Computed values

## intermetallic ZnIn$_{5}$ [P-6m2, No. 187]
r2SCAN meta-GGA results
ρλ figure of merit along the worst transport axis: 9.25 ×10⁻¹⁶ Ω m²

## C$_{18}$H$_{12}$BrNO$_{3}$ [P1, No. 1]
r²SCAN+rVV10 results
average C Bader charge: 0.04 e
average H Bader charge: 0.07 e
average O Bader charge: -0.70 e
average N Bader charge: 0.49 e
average Br Bader charge: -0.05 e

## yttrium nickel palladium oxide (Y$_{2}$NiPdO$_{6}$) [P2$_{1}$/c, No. 14]
r²SCAN+U results
Néel point: 18 K
T$_{MFA}$: 25 K
θ$_{CW}$: -17 K
total magnon bandwidth W$_{mag}$: 7.0 meV
spin-wave velocity v$_{sw}$ (maximum): 4.3 km s⁻¹
min. magnon speed: 1.9 km s⁻¹

## manganese gallium selenide (MnGaSe$_{3}$) [Cmc2$_{1}$, No. 36]
r²SCAN+rVV10 results
elastic tensor component C$_{44}$: 7.5 GPa
elastic tensor component C$_{55}$: 26.3 GPa
elastic tensor component C$_{66}$: 13.9 GPa

## EuCdSn [P63mc]
r2SCAN meta-GGA results
average Eu Bader charge: 1.24 e
average Cd Bader charge: -0.29 e
average Sn Bader charge: -0.95 e

## intermetallic Sc$_{5}$Bi [Cmmm, No. 65]
r2SCAN meta-GGA results
bare Drude plasma energy: 2.26 eV
unscreened plasma energy (minimum over polarisation directions): 2.07 eV
lowest plasmon energy: 13.61 eV
solar-weighted absorptance of an optically thick sample: 49 %
visible transmittance T$_{vis}$ at a film thickness of 10 nm: 35 %
width of the energy range where the principal components of Re ε differ in sign: 0.00 eV

## intermetallic EuCdPb [P6$_{3}$mc, No. 186]
r2SCAN meta-GGA results
E$_{f}$: -0.57 eV atom⁻¹

## CrSn3Se6 [R3]
r²SCAN+rVV10 results
magnetic moment: 0.21 μ_B/atom

## Ga2 Sb1 Se4 [P4/nnc, No. 126]
r²SCAN+rVV10 results
conduction-band effective mass: 0.60 m₀

## ZrNb2Al2 [P4/mbm]
r2SCAN meta-GGA results
partial DOS of Zr 4d states at E$_{F}$ per eV and Zr atom: 0.72
partial DOS of Nb 4d states at E$_{F}$ per eV and Nb atom: 0.88
partial DOS of Al 3p states at E$_{F}$ per eV and Al atom: 0.10

## intermetallic Au$_{3}$Bi [Pmmn, No. 59]
r2SCAN meta-GGA results
average QTAIM atomic volume of Au: 20.4 Å³
average QTAIM atomic volume of Bi: 23.0 Å³

## barium palladium gallium germanide (Ba$_{2}$Pd$_{3}$Ga$_{4}$Ge) [P-4m2, No. 115]
r2SCAN meta-GGA results
bare Drude plasma energy: 3.81 eV
unscreened plasma energy (minimum over polarisation directions): 1.93 eV
lowest plasmon energy: 11.83 eV
negative of the ratio of the real to the imaginary part of the permittivity at 633 nm: 0.66
solar-weighted absorptance of an optically thick sample: 35 %
visible transmittance T$_{vis}$ at a film thickness of 10 nm: 31 %

## calcium platinum oxide (Ca$_{2}$Pt$_{2}$O$_{7}$) [Fd-3m, No. 227]
r2SCAN meta-GGA results
ε$_{2}$ at 3 eV excluding the intraband (Drude) term: 2.8
ε$_{2}$ at 5 eV excluding the intraband (Drude) term: 6.5

## Cl1 H1 I1 Pm1 [R3m, No. 160]
r²SCAN+rVV10 results
electron DOS effective mass: 5.8 m₀
effective density of states in the conduction band at 300 K: 3.5e+20 cm^-3
ΔE to next CB: 0.00 eV
hole mass: 1.4 m₀
hole DOS effective mass: 3.4 m₀
effective density of states for holes at T = 300 K: 1.6e+20 cm^-3

## intermetallic Ti$_{5}$Fe$_{3}$ [P4/mmm, No. 123]
r2SCAN meta-GGA results
titanium 3d occupation number per atom: 3.0
band center ε_3d − E$_{F}$ of occupied Ti states: -1.69 eV
iron 3d occupation number per atom: 7.0
band center ε_3d − E$_{F}$ of occupied Fe states: -1.85 eV

## strontium calcium molybdenum oxide (Sr$_{2}$CaMoO$_{6}$) [Fm-3m, No. 225]
r2SCAN meta-GGA results
bulk elastic modulus: 127 GPa